DFT results

orthorhombic Ba3P4 (010) on top of X1-La2SiO5 (10-1) / r2SCAN+rVV10 with HSE06 band edges / hole barrier from Ba3P4 into La2SiO5 3.19 eV / electron barrier from La2SiO5 into Ba3P4 -1.98 eV
cubic GaAs (110) on top of tetragonal GeO2 (110) / r2SCAN+rVV10 with HSE06 band edges / hole barrier from GaAs into GeO2 2.60 eV / electron barrier from GeO2 into GaAs 0.156 eV
tetragonal Sm2O2Te (101) on top of hexagonal WSe2 (0001) / r2SCAN+rVV10 with HSE06 band edges (remark: 4f levels left out) / hole barrier from Sm2O2Te into WSe2 0.438 eV / electron barrier from WSe2 into Sm2O2Te 1.05 eV
cubic InSb (100) on top of cubic MgSe2 (100) / r2SCAN+rVV10 with HSE06 band edges / hole barrier from InSb into MgSe2 1.28 eV / electron barrier from MgSe2 into InSb -1.29 eV
γ-AgI (110) on top of tetragonal CuAlSe2 (110) / r2SCAN+rVV10 with HSE06 band edges / hole barrier from AgI into CuAlSe2 -0.493 eV / electron barrier from CuAlSe2 into AgI -0.527 eV
SiC (110) [F-43m] on top of cubic ScNiSb (110) / r2SCAN+rVV10 with HSE06 band edges / hole barrier from SiC into ScNiSb -1.43 eV / electron barrier from ScNiSb into SiC 0.436 eV
orthorhombic InBr (110) on top of cubic GaAs (110) / r2SCAN+rVV10 with HSE06 band edges / hole barrier from InBr into GaAs -0.449 eV / electron barrier from GaAs into InBr -0.449 eV
P2/c InTaO4(010) on I4/mmm Ba2ZrO4(110) / r2SCAN+rVV10 with HSE06 band edges / hole barrier from InTaO4 into Ba2ZrO4 -1.23 eV / electron barrier from Ba2ZrO4 into InTaO4 -0.481 eV
P43212 SiO2(101) on Fm-3m NaI(110) / r2SCAN+rVV10 with HSE06 band edges / hole barrier from SiO2 into NaI -2.02 eV / electron barrier from NaI into SiO2 1.10 eV
orthorhombic CaNb2O4 (100) on top of tetragonal ThOTe (001) / r2SCAN+rVV10 with HSE06 band edges / hole barrier from CaNb2O4 into ThOTe 0.435 eV / electron barrier from ThOTe into CaNb2O4 1.99 eV
Ia-3 Y2O3(110) on Fm-3m Na2Te(110) / r2SCAN+rVV10 with HSE06 band edges / hole barrier from Y2O3 into Na2Te -2.06 eV / electron barrier from Na2Te into Y2O3 0.901 eV
Fm-3m CeO2(111) on Pc Ag2ZnSiS4(010) / r2SCAN+rVV10 with HSE06 band edges / hole barrier from CeO2 into Ag2ZnSiS4 -1.63 eV / electron barrier from Ag2ZnSiS4 into CeO2 -1.13 eV